Simulation summary

- Hf3Se2 (hafnium selenide) (I4/mmm, No. 139): rev-vdW-DF2 E_form -0.95 eV/atom
- TcAlSi (I4mm): r²SCAN E_form -0.67 eV/atom
- USb2O6 (C2/m, No. 12): r2SCAN+D4 E_form -2.28 eV/atom
- Nb8Ti8LuLa7Ba12O60 (P3m1, No. 156): r²SCAN E_form -3.37 eV/atom